crystal & space group & case & method & remark & result \\
\hline
tetragonal CoNbPt2 & P4/mmm & - & hybrid DFT (HSE06) & - & K0 277 GPa \\
rhombohedral AuBa2BrO2 & R-3m & - & DFT (PBEsol) & - & calculated band-gap energy 2.27 eV \\
trigonal CoFe & P-3m1 & - & RPA@PBEsol & not the ground state; doubtful: it includes the strain energy of another functional's geometry & E_f 0.13 eV atom⁻¹ \\
monoclinic C4H3Cl2NS & P21/c & at 3 GPa & HSE06+D3(BJ) & - & electron effective mass 1.32 m_0 \\